| compound | space group | case | theory | E_vac − E_CBM [eV] |
|---|---|---|---|---|
| Tutton salt Tl2Zn(SO4)2·6H2O(010) surface | - | terminated by O over H, from the bulk band edges | DFT (r2SCAN) | 1.7 |
| BiMg2MnO6(2-1-13) surface | R3, #146 | terminated by Bi over 2 O, from the bulk band edges | hybrid DFT (HSE06) | 3.9 |
| ordered W0.5Mo0.5Se2(0001) surface | P-6m2, #187 | terminated by Se over W, from the bulk band edges | hybrid DFT (HSE06) | 3.8 |
| C10H8CoN6O4S2 | P-1 | (100) surface, ending in 2 H (out of CH2O) over S and 2 C, from the bulk band edges | hybrid DFT (HSE06) | 4.3 |
| Ag2CdSiTe4(001) surface | I-42m, #121 | terminated by a half-occupied layer of Ag over 2 Te, from the bulk band edges | hybrid DFT (HSE06) | 3.9 |
| Na2CrO4·4H2O(011) surface | P2_1/c, #14 | terminated by H over H and Na2O3, from the bulk band edges | DFT (r2SCAN) | 3.5 |
| YCuS2(001) surface | P2_12_12_1, #19 | terminated by S over YCu, from the bulk band edges | hybrid DFT (HSE06) | 4.1 |
| AgFe2Mo3O12 | P-1 | (010) surface, ending in O over O and AgO, from the bulk band edges | r²SCAN+U | 4.8 |